Calculated properties

Calculations on Zr_{Hf} in HfTi2N3 [P-3m1, trigonal] (1 out of 4) with RPBE yield an average DOS within approximately ±0.4 eV of the Fermi level of 0.378 states/eV per atom.
Calculations on a neutral Sb-on-As antisite in Ga3AsSb2 [P3m1] (24-atom cell) with PBE (remark: doubtful) yield an average DOS within approximately ±0.4 eV of the Fermi level of 0.051 states/eV per atom.
Calculations on V_{La}× in LaAu [Cmcm, orthorhombic] (24-atom supercell at -0.5% (001) epitaxial strain) with r²SCAN yield an average DOS within approximately ±0.4 eV of the Fermi level of 0.787 states/eV per atom.
Calculations on Si2CGe [Pmn21] with LDA yield an average DOS within approximately ±0.4 eV of the Fermi level of 0.129 states/eV per atom.